compound	symmetry	system	theory	remark	result
W4Co4B2AsP	Pm	-	TPSS	-	electronic DOS in a window of about ±0.4 eV centered on the Fermi energy 0.631 states/eV per atom
dinickel germanide	P6_3/mmc	-	revPBE	-	electronic DOS in a window of about ±0.4 eV centered on the Fermi energy 0.590 states/eV per atom
Pt2PdNiSi4	Pm	substitutional Cu impurity at the Ni site (Cu_Ni), 1 out of 4	DFT-PBE	-	electronic DOS in a window of about ±0.4 eV centered on the Fermi energy 0.295 states/eV per atom
HfTa2Mo2C5	C2/m	-	DFT-PBE	-	electronic DOS in a window of about ±0.4 eV centered on the Fermi energy 0.330 states/eV per atom
IrPt2PdSi4	Pm	neutral Si vacancy (V_Si) (site 1 of 4), periodic cell with 32 atoms	DFT-PBE	-	electronic DOS in a window of about ±0.4 eV centered on the Fermi energy 0.266 states/eV per atom
LaY	P-6m2	-	TPSS	-	electronic DOS in a window of about ±0.4 eV centered on the Fermi energy 1.640 states/eV per atom
PtSeTe	P-3m1	substitutional Rh impurity at the Pt site (Rh_Pt) (next to 6 Te), 1 out of 8	PBEsol+SOC	-	electronic DOS in a window of about ±0.4 eV centered on the Fermi energy 0.385 states/eV per atom
VMoN2	P-6m2	-	DFT-PBEsol	-	electronic DOS in a window of about ±0.4 eV centered on the Fermi energy 0.478 states/eV per atom
zirconium mononitride	I4/mmm	at a (001) biaxial strain of -0.75%	DFT-PBE	-	electronic DOS in a window of about ±0.4 eV centered on the Fermi energy 0.328 states/eV per atom
La7Sc	P-6m2	-	DFT-PBEsol	-	electronic DOS in a window of about ±0.4 eV centered on the Fermi energy 1.684 states/eV per atom; Hill shear modulus 15.51 GPa; isotropic Young's modulus in the Voigt–Reuss–Hill (VRH) scheme 39.62 GPa; highest Γ-point phonon frequency of the simulation cell 125.0 cm-1; isotropic Poisson ratio (VRH) 0.277; polycrystalline longitudinal elastic wave velocity v_l 2.801 km/s
ordered Sn0.75Ge0.25	P-4m2	neutral native Sn interstitial (Sn_i), biaxial ε_∥ = -1.6% on (001), 32 atoms/cell	DFT-PBEsol	-	electronic DOS in a window of about ±0.4 eV centered on the Fermi energy 0.247 states/eV per atom
rocksalt niobium(IV) carbide	Fm-3m	substitutional Cl impurity at the C site (Cl_C), x_Cl = 6.25%	LAK	-	electronic DOS in a window of about ±0.4 eV centered on the Fermi energy 0.319 states/eV per atom
orthorhombic platinum silicide	-	substitutional In impurity at the Si site (In_Si), x_In = 12.5%	optB88-vdW	-	electronic DOS in a window of about ±0.4 eV centered on the Fermi energy 0.223 states/eV per atom
NbMoS2Se2	P-6m2	neutral Nb-on-Mo antisite, 24-atom cell	LDA (VWN)	doubtful	electronic DOS in a window of about ±0.4 eV centered on the Fermi energy 0.526 states/eV per atom
ZrVTe8	P422	-	DFT-PBE	-	electronic DOS in a window of about ±0.4 eV centered on the Fermi energy 0.342 states/eV per atom; spin polarization around the Fermi energy 10.95 %; maximum local spin moment 1.068 Bohr magnetons
Al2NP	R-3m	-	DFT (r2SCAN)	-	electronic DOS in a window of about ±0.4 eV centered on the Fermi energy 0.168 states/eV per atom
TiTaAl4	Amm2	-	DFT-PBEsol	-	electronic DOS in a window of about ±0.4 eV centered on the Fermi energy 0.439 states/eV per atom
HfZr2N3	Immm	substitutional C impurity at the N site (C_N) (site 1 of 2), x_C = 16.7%	revPBE	doubtful: the k-mesh, or the interpolation on it, may be too coarse	electronic DOS in a window of about ±0.4 eV centered on the Fermi energy 0.280 states/eV per atom
PtNiSi2	Pmc2_1	neutral Pt on the Ni site (Pt_Ni), periodic cell with 32 atoms	AM05	-	electronic DOS in a window of about ±0.4 eV centered on the Fermi energy 0.266 states/eV per atom
In3AsSb2	P3m1	neutral Sb vacancy (V_Sb) (site 2 of 2), periodic cell with 24 atoms	DFT-PBEsol	doubtful	electronic DOS in a window of about ±0.4 eV centered on the Fermi energy 0.180 states/eV per atom
Co2Cu2In3Al3	Pm	-	DFT-PBE	-	electronic DOS in a window of about ±0.4 eV centered on the Fermi energy 0.382 states/eV per atom
TiH	Fm-3m	-	rSCAN	-	electronic DOS in a window of about ±0.4 eV centered on the Fermi energy 0.762 states/eV per atom
BaAl4	I4/mmm	neutral Ba vacancy (V_Ba), periodic cell with 45 atoms	rSCAN	-	electronic DOS in a window of about ±0.4 eV centered on the Fermi energy 0.262 states/eV per atom
A7 antimony	-	-	vdW-DF-C09	-	electronic DOS in a window of about ±0.4 eV centered on the Fermi energy 0.239 states/eV per atom